Crystal & Space group & Case & Method & Result \\
\hline
HgZn & #166 & - & PBE & cell volume per atom 21 Å³/atom \\
MgCdS$_2$ & #123 & - & PBEsol & formation energy -1.0 eV/atom \\
ZrTi$_5$N$_6$ & #12 & +1% [100] uniaxial strain & PET-OMAD-S (machine-learned potential) & cell volume per atom 10 Å³/atom \\
Sr$_3$Ni$_2$O$_6$ & #167 & - & PBE+U & formation energy -2.2 eV/atom \\